With transition-state theory on RPBE//r²SCAN+rVV10, we obtain for the reaction O-BEt2* + NH3 → O-BEt(NH2)* + C2H6 (co-reactant's ligand exchange; following O-H* + BEt3 → O-BEt2* + C2H6; the grafted B is bonded to one O of the surface) on OH-terminated α-cristobalite SiO$_{2}$(101) with 4.9 OH nm⁻² as single silanols (1.63 nm² cell) (remark: r2SCAN+rVV10 missed its lab check on barriers) a log10 of the rate constant (s⁻¹) for reaction from the adsorbed state at 300 °C of -0.6 and a log10 of the rate constant (s⁻¹) for reaction from the adsorbed state at 400 °C of 1.2.

Calculations on a surface Hf atom (bonded to 3 O and 4 F, and to O of the adsorbate; 2.1 Å below the adsorbate-free surface's top heavy atom) beside intact adsorbed CoCp(CO)2 on fluorinated m-HfO$_{2}$($\bar{1}$11) slab with 18.3 F atoms per nm² of surface (coverage 0.76 per nm²) with HSE06 ΔSCF on r²SCAN+rVV10 geometries (remark: its lab check passed, but had no case like this; the surface is metastable, as it has a lower form; its calibration, in a metal, may not carry over; a bond of the surface opens; less sure, as electrons probably drifted into a level that the hole pulls down; less sure for a transition metal in a compound) yield a Hf 4f7/2 binding energy (referenced to the vacuum level of the adsorbate-free surface, calibrated to one measured line) of 24.65 eV.